Formula	Space group	Case	Method	Remark	E_v(InP) − E_v (HSE06, lowest-energy facet) [eV]
Na3NbSe4	P-421c	(101) surface, against: InP	band alignment (HSE06, as a correction to r2SCAN+rVV10)	about 1.5 eV more on a face of like energy	-0.76